Experimentally, unstrained TiO2 (anatase, I41/amd) has an electron mass of 1 m_e (approximate).
Q: What does DFT (LDA) give for titanium oxide (TiO2) (space group P42/mnm, No. 136) (keeping the SnO2 lattice) (remark: doubtful)?
A: The CBM effective mass is 1.02 m_e.

Q: What does rev-vdW-DF2 give for Ge2SSe (space group Amm2)?
A: The CBM effective mass is 0.24 m_e.

Task: estimate the GLLB-SC result for C2SiZr (space group P63mc, No. 186) (biaxially strained by -1% in the (0001) plane).
Answer: CBM effective mass 0.52 m_e

Q: What does revPBE+D3(BJ) give for GeMg2O6Sn (space group R3, No. 146)?
A: The CBM effective mass is 0.30 m_e.

Q: What does DFT (LDA) give for a sheet of Sn2SSe3?
A: The CBM effective mass is 0.31 m_e.

Q: What does SCAN give for a 2D sheet of tin mercury selenide (SnHgSe2)?
A: The CBM effective mass is 0.37 m_e.

Q: What does DFT (r2SCAN) give for Mg2PbSeTe2 (space group Imm2, No. 44) (ε_[010] = +1%, uniaxial)?
A: The CBM effective mass is 0.56 m_e.

Task: estimate the GFN1-xTB (tight binding) result for ordered Zr0.25Ti0.75O2 (space group P1, No. 1) (remark: doubtful: it relaxed to a cell whose proportions differ from the given one's by over 8%).
Answer: CBM effective mass 1.94 m_e